| formula | system | functional | zinc-67 nuclear quadrupole coupling constant (NQCC) [MHz] | ∫(ρ↑ − ρ↓) dV over the atom's Voronoi cell [electrons] |
|---|---|---|---|---|
| wurtzite zinc oxide | oxygen–zinc divacancy, charge +2, spin 1, about Cs symmetry, nucleus: Zn with 4 O at 1.93 to 2.00 Å, 2.0 Å from the atom with the most spin, mean of 2 alike | DD-PBE0 on HSE06 geometries | 15.4 | 0.007 |